Calculated properties

1. bare Cu(100), surface Cu atom (bonded to 8 Cu, and to C and Ru of the adsorbate; 0.1 Å above the adsorbate-free surface's top heavy atom) beside intact adsorbed Ru(EtCp)2, coverage 0.99 per nm²: r2SCAN+rVV10 (remark: partly dissociated, with a bond stretched by over 18%) minimum bond distance r_min(Cu–Cu) 2.51 Å, d_max(Cu–Cu) 2.58 Å, Cu(surface)-C(adsorbate) bond distance 2.07 Å, Cu(surface)-Ru(adsorbate) bond distance 2.57 Å